(benzene)(1,3-cyclohexadiene)ruthenium adsorbed on amorphous HfO2 film surface with an areal OH density of 6.7/nm² (simulation cell cross-section 1.19 nm²) was studied in transition-state theory on r2SCAN+rVV10 (remark: not checked against measurements; one patch of a glass that a learned potential made), where its activation energy for molecular desorption from the Arrhenius equation at 250 °C equals 1.12 eV, its lg(A/s⁻¹) for desorption of the undissociated molecule, T = 250 °C equals 17.7, its log10 of the molecular desorption rate constant in s⁻¹ at 150 °C equals 4.3, its log10 of the molecular desorption rate constant in s⁻¹ at 250 °C equals 6.9, its log10 of the molecular desorption rate constant in s⁻¹ at 350 °C equals 8.6 and its log10 of the molecular desorption rate constant in s⁻¹ at 450 °C equals 9.8.
(benzene)(1,3-cyclohexadiene)ruthenium adsorbed on a full inhibitor layer of bis(dimethylamino)dimethylsilane (bound by SiMe2(NMe2)2 → SiC4H12N* + C2H6N*; 1.1 per nm²), less one molecule per cell, on clean TiN(100) (simulation cell cross-section 1.78 nm²) was studied in transition-state theory on optB88-vdW//r2SCAN+rVV10 (remark: not checked against measurements; with estimated vibrations), where its activation energy for molecular desorption from the Arrhenius equation at 250 °C equals 0.93 eV, its log10 of the molecular desorption rate constant in s⁻¹ at 150 °C equals 6.8, its log10 of the molecular desorption rate constant in s⁻¹ at 250 °C equals 8.9 and its log10 of the molecular desorption rate constant in s⁻¹ at 350 °C equals 10.3.
Within transition-state theory on rev-vdW-DF2//r2SCAN+rVV10, MoO2Cl2 adsorbed on bare Mo(110) (1.12 nm² cell) (remark: this method missed its lab check on desorption; a structure isn't fully relaxed; the adsorbed molecule has a nearly broken bond) is found to have an activation energy for molecular desorption from the Arrhenius equation at 250 °C of 4.46 eV, a log10 of the molecular desorption rate constant in s⁻¹ at 150 °C of -35.2, a log10 of the molecular desorption rate constant in s⁻¹ at 250 °C of -25.1, a log10 of the molecular desorption rate constant in s⁻¹ at 350 °C of -18.2 and a log10 of the molecular desorption rate constant in s⁻¹ at 450 °C of -13.2.
Within transition-state theory on r2SCAN+rVV10, MoO2Br2 adsorbed on Cu2O(100) with 5.6 bridging OH per nm² (a model of copper's native oxide) (1.43 nm² cell) (remark: not checked against measurements; an electron probably moves on adsorption) is found to have an activation energy for molecular desorption from the Arrhenius equation at 250 °C of 1.39 eV, a lg(A/s⁻¹) for desorption of the undissociated molecule, T = 250 °C of 17.7, a log10 of the molecular desorption rate constant in s⁻¹ at 150 °C of 1.1, a log10 of the molecular desorption rate constant in s⁻¹ at 250 °C of 4.3, a log10 of the molecular desorption rate constant in s⁻¹ at 350 °C of 6.4 and a log10 of the molecular desorption rate constant in s⁻¹ at 450 °C of 8.0.